Computed values

According to TASK, an O vacancy with added NH near the interface of amorphous HfO2 on amorphous InGaZn4O7 (0.2 Å into the amorphous HfO2 from interface 1) (remark: one site in one model; shallow levels aren't counted; the passivant doesn't stay bonded at the defect; the defect moves or rebonds away from this site; a nearby site is lower; a lower state of another sort isn't counted; includes a wider rearrangement of the stack; its depth differs with its charge) has a stable charge state at the a-InGaZn4O7 VBM of 5 e. According to HSE06, a near-interface Ga vacancy, HfO2 on (0001) GaN (3.5 Å into GaN from interface 1, Ga-face (0001) GaN against HfO2, site bonded to 4 N, E_F at the GaN VBM, μ_Ga from α-Ga) (remark: one site in one model; a broken-symmetry spin state; a hybrid's energy for a metal is a doubtful reference; not checked against measurements) has a ΔE_f, charge state 0 of 7.47 eV. According to DD-PBE0 on HSE06 geometries, the nitrogen-magnesium pair (N_C–Mg_Si) in 4H-carborundum (4H polytype, charge 0, spin 1/2, on the hexagonal site of C and the quasi-cubic site of Si, about C1 symmetry, nucleus: Si with 4 C at 1.85 to 1.89 Å, 1.85 Å from the atom with the most spin) (remark: the isotropic part lacks core polarization) has a ²⁹Si isotropic hyperfine coupling constant of 25.6 MHz and a ²⁹Si anisotropic hyperfine parameter b (with A∥ = a + 2b) of 0.39 MHz. According to r2SCAN+rVV10, an ordinary Hf-O bond in the near-interface region of a-HfO2 on a-SiO2, model 2 (0.9 Å into the amorphous HfO2 from interface 1, total charge 0, reaction: Hf-O + H2O → Hf-OH + H-O) (remark: one path at one site in one model; the bonds that change differ from those named; not checked against measurements) has an energy of reaction (final minus initial state) of -0.20 eV. At the PBE0-D3(BJ)//ωB97X-D3(BJ) level, the pre-abstraction complex for Ga(CH3)3 + CF3 → Ga(CH2)(CH3)2 + CHF3 (gas phase) (in the doublet electronic state) (remark: not checked against measurements) shows an enthalpy relative to the separated reactants at 298 K of -9.8 kJ mol⁻¹. According to HSE06 on r2SCAN geometries, an H atom (neighbours Zn at 1.68 Å (which has 3 O), In at 1.95 Å (4 O); nearest O at 2.85 and 2.93 Å) at an O vacancy holding two H (charge +2; as one H on metal and a hydroxyl; the missing O was bonded to 2 In and 2 Zn; nearest metals Zn at 1.9 Å, In at 2.4 Å, Zn at 2.7 Å, In at 2.7 Å and Zn at 3.1 Å) in amorphous indium zinc oxide with an atomic In:Zn ratio of 1:2 (remark: such values missed their lab check, which had only other elements; a learned potential made the glass) has a ²H QCC (C_Q) of 0.043 MHz and a quadrupolar asymmetry of 0.76. At the r2SCAN+rVV10 on rescaled rev-vdW-DF2 geometries level, substitutional Ag on the Ti site 4.2 Å below the Si-terminated C49-TiSi2(021) surface (a shortest, c intermediate, b longest axis) (remark: the same calculation in rev-vdW-DF2 missed its lab check on pure metals; the real surface would probably be partly covered by its own adatoms) shows an E_f(Ag_Ti) with respect to solid Ag and Ti of 4.72 eV and a segregation energy ΔE_seg referenced to a like site 4.5 Å beneath the surface (negative values favour this site) of 0.24 eV. According to ωB97M-V/SMD//B3LYP-D4, TS1 of aqueous Si-N scission by H2PO4⁻ (silicon nitride modeled as the cluster Si(NHSiH3)2(NH2)-NH2) (3 further explicit waters, etchant at 1 mol/L, associative path; at this point: Si-O forms) has a Si-N WBO (bond to leaving group) of 0.81, an IAO charge on the central Si atom of 1.73 e, an IAO atomic charge on the departing N atom of -0.99 e and a WBI(Si–O, forming) of 0.17. At the r2SCAN level, an O atom (bonded to 3 Ga; 3.42 Å from the defect) at an O vacancy (charge +2; the missing O was bonded to 3 Ga; nearest metals Ga at 2.1 Å, Ga at 2.6 Å, Ga at 2.7 Å, Ga at 2.9 Å and Ga at 3.8 Å) in amorphous gallium zinc oxide with an atomic Ga:Zn ratio of 5:1 (remark: such values missed their lab check; a learned potential made the glass; includes a lasting rearrangement of the glass) shows a C_Q(¹⁷O) of 6.84 MHz and a quadrupolar asymmetry of 0.25. According to optB88-vdW//rev-vdW-DF2, WO2Cl2* → WO2Cl* + Cl* on W-precovered, Si-terminated tetragonal WSi2(112) (18.5 W/nm²) (simulation cell of 1.24 nm² in the surface plane) (remark: the same calculation in rev-vdW-DF2 missed its lab check on clean surfaces' barriers; the surface itself rearranges; the layer is metastable) has a transition-state energy referenced to the vapor-phase reactant of -7.47 eV. At the PBEsol ΔSCF on r2SCAN+rVV10 geometries level, a C atom (in C9H15Pt; bonded to 3 C and Pt) of the adsorbed product of the step Pt(MeCp)Me3 → C9H15Pt* + H* (Pt(MeCp)Me3 dissociates at a C-H bond of the ring's methyl) on bare Pt(111) (coverage 0.94 per nm²) (remark: its lab check passed, but had no case like this; the program warned about the relaxation's electronic state; the product may have lower forms) shows a C 1s core-level binding energy (CLBE, Fermi-level reference, aligned to one measured peak) of 284.72 eV. According to r2SCAN with a full core hole, an O atom (of a hydroxyl; neighbours In at 2.16 Å (which has 5 O), In at 2.36 Å (6 O); H at 0.976 Å; 0.98 Å from the defect) at interstitial H (charge +1; as a hydroxyl; nearest metals In at 2.6 Å, In at 2.6 Å, In at 3.0 Å, In at 3.4 Å and In at 3.4 Å) in amorphous indium gallium oxide with an atomic In:Ga ratio of 1:1 (broadening width 1 eV, energies corrected to reproduce the experimental peak in ZnO) (remark: such values missed their lab check; a learned potential made the glass) has a X-ray absorption onset E_onset at the O K edge (0.25 Mb criterion) of 533.04 eV, an O K-edge XAS intensity-weighted average energy (IWAE, 528–548 eV) of 538.71 eV, an energy position of peak 1 of 2 in the O K-edge X-ray absorption near-edge structure of 535.5 eV and an absorption peak position E_peak at the O K edge (peak 2 of 2) of 538.5 eV. According to r2SCAN+rVV10, individual Pb atom on a free-standing 1H-WSe2 monolayer in which O occupies one Se site of the upper Se plane (transition state for permeation through the layer) has a Δz from the sheet mid-plane (positive upward) of -1.67 Å, a Pb Bader charge of 0.59 e, a m_Hirshfeld(Pb) of 0.12 Bohr magnetons, a spin moment of the whole cell (N↑ − N↓) of 0.0 Bohr magnetons, a minimum Pb–Se distance of 2.48 Å and a minimum Pb–W distance of 2.67 Å. According to HSE06, bismuth on the lead site in tetragonal perovskite lead(II) titanate (μ_i = μ_i(pure element) for every species) (remark: not checked against measurements) has a midgap formation energy of 0.09 eV. According to r2SCAN, Ti2AlN (P63/mmc) (hexagonal MAX phase) has a Bader atomic charge on N, site with 6 Ti neighbours of -1.87 e, a Bader atomic charge on Ti, site with 3 N neighbours of 1.33 e and a q_Bader(Al), site coordinated by 6 Ti + 6 Al of -0.80 e. At the HSE06 on r2SCAN geometries level, an O atom (bonded to 2 Ga and 1 Zn; 3.83 Å from the defect) at an O vacancy (charge 0; the missing O was bonded to 2 Ga and 2 Zn; nearest metals Ga at 1.2 Å, Ga at 1.6 Å, Zn at 2.4 Å, Zn at 2.4 Å and Zn at 3.4 Å) in amorphous gallium zinc oxide with an atomic Ga:Zn ratio of 1:1 (remark: such values missed their lab check; a learned potential made the glass) shows a C_Q(¹⁷O) of 5.42 MHz. At the transition-state theory on HSE06-D3(BJ)//r2SCAN+rVV10 level, the etch step (*O)3SiCl + HCl(g) → (*O)2SiCl2 + *OH (HCl breaking the Si-O back bond) on α-cristobalite SiO2(101) slab terminated with Cl at an areal density of 4.9 nm⁻² (periodic slab with a lateral area of 1.63 nm²) (remark: r2SCAN+rVV10 missed its lab check on barriers) shows a log10 reaction rate (s⁻¹ per free site, from gas, 1 Torr, 25 °C) of -24.4, a log10 reaction rate (s⁻¹ per free site, from gas, 1 Torr, 250 °C) of -13.1, a log10 reaction rate (s⁻¹ per free site, from gas, 1 Torr, 600 °C) of -7.0, a log10 of the rate constant in s⁻¹ for reaction from the adsorbed state at 25 °C of -18.1 and a log10 of the rate constant in s⁻¹ for reaction from the adsorbed state at 250 °C of -5.7. According to r2SCAN+rVV10, Bi2 cluster adsorbed on the bare WC(0001) surface with W termination (most stable flat-lying geometry) has a min. d(Bi–Bi), intracluster of 3.36 Å, a shortest adsorbate–W(surface) distance of 2.81 Å, a cluster charge by Bader (QTAIM) partitioning of -0.41 e, a cluster-projected net spin moment, Hirshfeld scheme of 0.0 Bohr magnetons and an E_adh (vs. isolated cluster at its as-adsorbed geometry, positive if bound) of 7.00 eV. According to PBEsol, the surface step with line direction [1-12] on the (110) plane of elemental rhodium (Fm-3m) (6-fold coordinated Rh atom (neighbors within 3.20 Å) on the stepped (11 9 -1) surface with 10.9 Å wide terraces and unreconstructed single-layer steps) has a displacement Δz from the ideal bulk site along the outward normal of the vicinal surface of -0.16 Å, an average bond length change relative to bulk of -3.0 % and a centroid of the occupied d-projected DOS with respect to E_F of -2.24 eV. At the RPBE on r2SCAN geometries level, Sb_Ru in a-Ru80P20 (site-averaged) (remark: not checked against measurements; a learned potential made the glass; some hops end in hardly any well; sites were chosen for an easy hop of the host's atom) shows an E_m into a neighbouring V_Ru of 0.55 eV. According to G0W0@ωB97X-D3(BJ)//ωB97X-D3(BJ), gaseous (SiH2O)3 (name: cyclotrisiloxane) has a binding energy of occupied level 1 counted down from the HOMO, degenerate levels counted once of 11.3 eV, a binding energy of occupied level 2 counted down from the HOMO, degenerate levels counted once of 12.1 eV, a binding energy of occupied level 3 counted down from the HOMO, degenerate levels counted once of 12.8 eV, a binding energy of occupied level 4 counted down from the HOMO, degenerate levels counted once of 14.2 eV, a binding energy of occupied level 5 counted down from the HOMO, degenerate levels counted once of 14.3 eV and a binding energy of occupied level 6 counted down from the HOMO, degenerate levels counted once of 15.6 eV. At the r2SCAN level, interstitial chlorine (Cl_i) diffusion in zinc-blende ZnS (path: the lowest for long-range travel, charge -1) (remark: not checked against measurements) shows a migration energy E_m at ΔV/V_0 = -1.5% (hydrostatic) of 0.357 eV, a migration energy E_m at ΔV/V_0 = +1.5% (hydrostatic) of 0.439 eV, an E_m at -2% biaxial (001) in-plane strain, most favourable orientation of 0.310 eV, a diffusion barrier for the most favourable orientation under uniaxial [110] loading, strain -1% of 0.304 eV and a diffusion barrier for the most favourable orientation under uniaxial [110] loading, strain +1% of 0.338 eV. According to r2SCAN, cobalt diffusion along the Σ5 (210)[001] symmetric tilt grain boundary in fcc copper (remark: this method missed its lab check) has a Co_Cu–V_Cu pair migration barrier along [001] of 0.43 eV, a Co_Cu–V_Cu pair migration barrier along [1-20] of 0.43 eV, a diffusion barrier of the Co interstitial or interstitialcy along [001] of 0.71 eV and a diffusion barrier of the Co interstitial or interstitialcy along [1-20] of 0.95 eV. At the PBEsol level, the band of the symmetric C-H stretch of CH3 bonded to C (one mode per cell) at the reacting site before the step Et* + H* → C2H6 (earlier: C2H6 dissociates at a bond to H) on bare Ir(111) (1.0 nm² cell) (remark: such values missed their lab check in r2SCAN+rVV10) shows a harmonic vibrational wavenumber ν̃ of 2835 cm^-1. According to DD-r2SCAN, germanium on the titanium site in anatase (titanium(IV) oxide) (N↑ − N↓ equivalent to 1 μB at q = +1 and 0 μB at q = 0) (remark: from an extrapolated curve; such barriers missed their lab check, and real ones can be far lower) has a Marcus activation energy for electron capture by the defect in charge state +1 of 0.63 eV. At the r2SCAN+rVV10 level, the band of the Si-Si stretch of SiH3 bonded to Si (mixed with the Ge-Si stretch of SiH2 bonded to Ge and Si; one mode per cell) at the reacting site after the step Si2H6(g) → Si2H5* + H* (at two bonded surface atoms (bare Si and bare Ge)) on otherwise H-covered Si(110) (1.3 nm² cell) (remark: the product may have lower forms) shows a mean bond distance of the stretching bonds of 2.339 Å, a Cartesian harmonic force constant k coupling the two atoms along their bond of 9.5 eV/Å² and a contribution of the assigned motion to the band of 68 %. According to r2SCAN, Y on Ge's site next to interstitial H in α-quartz GeO2 (P3121) (charge 0, C1 symmetry, local vibrational mode: the 4th highest of 4, mostly of atoms other than the defect's H, in a phonon gap) has a fraction of the mode's kinetic energy on one O atom 0.98 Å from the defect H atom of 0.67, a fractional contribution to the mode kinetic energy from an Y atom in the neighbourhood of the defect of 0.07, a fractional contribution to the mode kinetic energy from a Ge atom in the neighbourhood of the defect of 0.06 and a fractional contribution of the defect's hydrogen atom to the kinetic energy of the mode of 0.04. At the LAK on r2SCAN geometries level, an In atom (with a share of the trapped electrons; neighbours O at 2.22, 2.26, 2.28 and 2.49 Å; nearest metal Ga at 2.80 Å; 2.67 Å from the defect) at interstitial H (charge -1; as a hydroxyl; nearest metals Ga at 2.5 Å, In at 2.7 Å, In at 2.8 Å, In at 3.0 Å and In at 3.1 Å) in amorphous In-Ga oxide (In:Ga = 2:1) (remark: such values missed their lab check, which had only other elements; a learned potential made the glass; it may ionize in a larger cell; metals trap two of the electrons, and in HSE06 such forms are almost never as stable as charge +1; includes a lasting rearrangement of the glass) shows a ¹¹⁵In quadrupole coupling C_Q (eQV_zz/h) of 377 MHz and a quadrupolar asymmetry of 0.68. According to LAK on r2SCAN geometries, an O atom (bonded to 1 Ga and 2 Zn; 3.44 Å from the defect) at an O vacancy (charge 0; the missing O was bonded to 4 Zn; nearest metals Zn at 1.3 Å, Zn at 1.7 Å, Zn at 1.8 Å, Zn at 2.9 Å and Zn at 3.5 Å) in amorphous gallium zinc oxide with an atomic Ga:Zn ratio of 1:5 (remark: such values missed their lab check; a learned potential made the glass) has a C_Q(¹⁷O) of 4.59 MHz. At the r2SCAN level, aluminum on the titanium site in lead zirconate titanate 50/50 (R3m) shows a QTAIM charge of the Al atom with the defect in the +1 charge state of 2.60 e. At the ωB97M-V/SMD//B3LYP-D4 with 12 explicit outer waters level, the aqueous-phase deprotonation reaction [Au(C2H3O2)(H2O)3]²⁺ → [Au(C2H3O2)(OH)(H2O)2]⁺ + H⁺ (ligand, in any protonation state: acetate) (remark: this method missed its lab check; the method's mean absolute error on like measurements is 1.6 log units) shows an acid ionization constant (pK_a) at 25 °C of -4.4 and a standard Gibbs free energy of reaction at 25 °C of -25.4 kJ mol⁻¹. At the r2SCAN level, niobium(III) nitride (Fm-3m) (under equibiaxial tensile strain in the (110) plane, relaxed along the normal) (remark: in r2SCAN the structure is unstable, or nearly so, even before it's strained) shows a Nb-N bond length (most elongated bond) under a biaxial strain of 18% of 2.603 Å, a Nb-N bond length (most elongated bond) under a biaxial strain of 20% of 2.647 Å, a Nb-N bond length (most elongated bond) under a biaxial strain of 22% of 2.691 Å, a Nb-N bond length (most elongated bond) under a biaxial strain of 24% of 2.735 Å, a Nb-N bond length (most elongated bond) under a biaxial strain of 26% of 2.779 Å and a Nb-N bond length (most elongated bond) under a biaxial strain of 28% of 2.823 Å.